DFT results

compound & system & functional & remark & result \\
\hline
bare silicon (001) wafer surface, 2×1 reconstructed & reaction GeH4(g) → GeH3* + H* (dissociative adsorption; GeH3 goes to the Ge atom and H to the Si atom) at the two atoms of one dimer (bare Si and bare Ge), 2.36 nm² cell & HSE06-D3(BJ)//r²SCAN+rVV10 & r2SCAN+rVV10 missed its lab check on barriers & activation barrier (from the adsorbed state) 0.53 eV; transition-state energy (relative to the separated reactants) -0.12 eV; reverse barrier 2.04 eV; overall barrier (largest rise from any state to a later one) 0.53 eV \\
α-cristobalite SiO2(101) with 2.4 OSiMe3 and 2.4 OH per nm² & reaction O-H* + SiMe3(NMe2) → O-SiMe3* + HNMe2 (first ligand exchange), 1.63 nm² cell & ωB97M-V//r²SCAN+rVV10 & r2SCAN+rVV10 missed its lab check on barriers & activation barrier (from the adsorbed state) 0.45 eV; transition-state energy (relative to the separated reactants) -0.14 eV; reverse barrier (from the adsorbed products) 1.06 eV; overall barrier (largest rise from any state to a later one, desorption included) 0.45 eV \\
H/Si(111) at a coverage of one H on every top-layer Si atom & etch step (*Si)SiH2F + H2O(g) → *SiH + SiH2F(OH)(g) (H2O breaking the last Si-Si back bond), 1.15 nm² cell & r²SCAN+rVV10 & this method missed its lab check on barriers & activation barrier (from the adsorbed state) 1.16 eV; transition-state energy (relative to the separated reactants) 0.94 eV; reverse barrier (from the adsorbed products) 2.00 eV; overall barrier (largest rise from any state to a later one, desorption included) 1.16 eV \\
hydroxylated monoclinic HfO$_{2}$(-111) surface with 2.3 terminal and 2.3 bridging OH groups per nm² & reaction O-H* + Hf(NMe2)4 → O-Hf(NMe2)3* + HNMe2 (Hf(NMe2)4 = tetrakis(dimethylamido)hafnium), 1.31 nm² cell & ωB97M-V//r²SCAN+rVV10 & r2SCAN+rVV10 missed its lab check on barriers & activation barrier (from the adsorbed state) 0.30 eV; transition-state energy (relative to the separated reactants) -3.04 eV \\
β-Si$_{3}$N$_{4}$(0001) with OH and NH coverages of 6.0 and 6.0 nm⁻² & etch step (*N)SiF3 + HF(g) + NH3(g) → *NH + NH3(g) + SiF4(g) (HF breaking the last Si-N back bond, with NH3 as the proton's relay; once the site has reacted with 2 HF), 1.50 nm² cell & HSE06-D3(BJ)//r²SCAN+rVV10 & r2SCAN+rVV10 missed its lab check on barriers; a lower adsorbed state, with the proton already passed, may exist; a proton is already shared or passed in the adsorbed state; the surface is metastable, as it has a lower form & activation barrier (from the adsorbed state) 1.37 eV \\
clean strained-Ge (001) surface (2×1, −1.5% in-plane strain) & reaction Ge2H6(g) → GeH3* + GeH3* (dissociative adsorption; the two halves go to facing atoms of two dimer rows) at whichever two nearby dimer atoms give the lowest path (bare Ge and bare Ge), 2.48 nm² cell & RPBE//r²SCAN+rVV10 & r2SCAN+rVV10 missed its lab check on barriers; a lower path may exist & activation barrier (from the adsorbed state) 0.86 eV; transition-state energy (relative to the separated reactants) 1.00 eV; reverse barrier 1.56 eV; overall barrier (largest rise from any state to a later one) 1.00 eV \\